First-principles data

Rb2TlYCl6 [P21/c] by HSE06 -> calculated band-gap energy 5.28 eV
Ba3Sb2(PO4)4 [C2/c, monoclinic] by r2SCAN -> calculated lowest direct energy gap with spin–orbit effects 4.58 eV
CsBiIn2Br6 [R3] by r2SCAN+rVV10 -> valence-band separation Ev1 − Ev2 1.40 eV
DyNi2B2C [I4/mmm, tetragonal] by r2SCAN -> ρλ product along the least favorable axis 12.1 ×10⁻¹⁶ Ω m²
C20H22N8Pd [P-1, triclinic] by r2SCAN+rVV10 -> me* (DOS) 5.2 m₀, effective density of states at the conduction band edge at 300 K 3e+20 per cm³, energy separation between the two lowest conduction bands 0.49 eV, hole effective mass mp* 4.3 m₀, hole DOS mass mdh 6.6 m₀, effective density of states at the valence band edge at 300 K 4.3e+20 per cm³
Hf3PN [Cmcm, orthorhombic] by r2SCAN -> volume per atom 15.3 Å³ per atom
rubidium silver yttrium chloride RbAg2YCl6 [R3, rhombohedral] by r2SCAN+rVV10 -> calculated band-gap energy 2.93 eV
Nb6W2Mo [C2/m] by r2SCAN -> Nb 4d electron count per atom (filled states) 4.2, centroid of the occupied Nb 4d PDOS (EF = 0) -1.84 eV, W 5d electron count per atom (filled states) 4.9, centroid of the occupied W 5d PDOS (EF = 0) -2.05 eV, Mo 4d electron count per atom (filled states) 5.2, centroid of the occupied Mo 4d PDOS (EF = 0) -2.13 eV
Sn2MoO6 [P321] by r2SCAN+U -> electron effective mass m* 0.37 m₀
Y6PtTe3Se2 [C2/m] by r2SCAN+rVV10 -> elastic shear modulus 37.9 GPa, E 95.9 GPa, Poisson ratio (ν) 0.26, density 6.57 g/cm³, K 67.8 GPa, AU 1.1
VFe4Ni3 intermetallic [Immm, orthorhombic] by r2SCAN -> volume per atom 11.6 Å³ per atom
ScRhGa2 [Cmcm] by r2SCAN -> Sc 3d electron count per atom (filled states) 1.7, centroid of the occupied Sc 3d PDOS (EF = 0) -2.05 eV, Rh 4d electron count per atom (filled states) 8.4, centroid of the occupied Rh 4d PDOS (EF = 0) -2.67 eV, Ga 4s electron count per atom (filled states) 1.1, centroid of the occupied Ga 4s PDOS (EF = 0) -6.91 eV
BaZnAl2 intermetallic [R-3m, rhombohedral] by r2SCAN -> ε2^inter(0.5 eV) 23, ε2^inter(0.75 eV) 22, ε2^inter(1 eV) 19, ε2^inter(1.25 eV) 18, ε2^inter(1.5 eV) 18, ε2^inter(2 eV) 21
Mg2CrWO6 [P21/c] by r2SCAN+U -> effective mass of electrons at an angle of 11° to the crystallographic c axis 0.77 m₀, effective mass of electrons along the crystallographic b axis 1.1 m₀, me* at 11° from the (100) plane normal 2.1 m₀
Mg3Zr12Zn intermetallic [P4/mmm, tetragonal] by r2SCAN -> single-crystal elastic constant C11 127 GPa, single-crystal elastic constant C12 61.4 GPa, single-crystal elastic constant C13 61.6 GPa, single-crystal elastic constant C33 128 GPa, single-crystal elastic constant C44 51.9 GPa, single-crystal elastic constant C66 51.7 GPa
cesium nickel tungsten sulfide Cs2NiWS4 [Fddd, orthorhombic] by r2SCAN+rVV10 -> heat of formation -1.09 eV/atom
ScZrRhZn intermetallic [P4mm, tetragonal] by r2SCAN -> CIELAB lightness L* 78, CIELAB red-green coordinate a* -2, b* value 8, metric chroma C*ab 8
Ni3Pd12Zn [P4/mmm] by r2SCAN -> average Bader charge of Ni 0.37 e, average Bader charge of Pd -0.14 e, average Bader charge of Zn 0.58 e
radium manganese fluoride RaMnF4 [Cmc21, orthorhombic] by r2SCAN+U -> effective mass of holes in the c direction 25 m₀
BaAu2(SO4)4 [C2/m, monoclinic] by r2SCAN -> electric field gradient Vzz at Ba -3.05 ×10²¹ V/m², η of the EFG at Ba 0.22, Ba quadrupolar coupling constant CQ (absolute value) 17.4 MHz, maximum barium nuclear quadrupole resonance (NQR) frequency 8.77 MHz, electric field gradient Vzz at S -4.80 ×10²¹ V/m², η of the EFG at S 0.78
MgTiPt2Bi2 intermetallic [I-42d, tetragonal] by r2SCAN -> volume per atom 21.8 Å³ per atom
yttrium iron ruthenium silicide Y2FeRuSi2 [P-4m2, tetragonal] by r2SCAN -> nearest-neighbour bond length d(Fe–Si) 2.44 Å, nearest-neighbour bond length d(Ru–Si) 2.44 Å, nearest-neighbour bond length d(Y–Si) 2.95 Å
Tutton's salt Rb2Fe(SO4)2·6H2O by r2SCAN+U -> me* (DOS) 7.4 m₀, effective density of states at the conduction band edge at 300 K 5.1e+20 per cm³, energy separation to the next conduction band of the same spin 0.00 eV, exchange splitting between the conduction band minima of the two spin channels 0.02 eV, hole DOS mass mdh 23 m₀, effective density of states at the valence band edge at 300 K 2.7e+21 per cm³
Ge2ClF4 [P1, triclinic] by r2SCAN shifted to the HSE06 gap -> long-wavelength index of refraction 1.68, ε∞ 2.82, refractive index at a wavelength of 589 nm 1.71, optical birefringence (λ → ∞) 0.061, Δn(589 nm) 0.070, Abbe number Vd 29
SnIrTe [P21] by r2SCAN -> incompressibility 116 GPa
Rb2OsCl4F2 [I4/mmm, tetragonal] by r2SCAN+rVV10 -> Os-projected spin moment magnitude from a calculation with spin-orbit coupling 0.92 μ_B
C14 TaMn2 by r2SCAN -> N(EF) 0.78 per eV per atom
Mg3Ir2PdIn3 intermetallic [P-62m, hexagonal] by r2SCAN -> In 5p electron count per atom (filled states) 2.5, centroid of the occupied In 5p PDOS (EF = 0) -3.43 eV
bismuth chromium bromide BiCrBr6 [C2, monoclinic] by r2SCAN+U+rVV10 -> magnetization M 0.38 μB per atom
Y6BiP3Se2 [C2/m, monoclinic] by r2SCAN -> average Bader charge of Y 1.79 e, average Bader charge of Bi -1.66 e, average Bader charge of P -2.02 e, average Bader charge of Se -1.50 e
La2(HPO3)3 [Pnma] by r2SCAN -> electronic band gap at the r2SCAN level without SOC 5.36 eV
FeCo2Pt8 [C2/m] by r2SCAN -> calculated band-gap energy 0.00 eV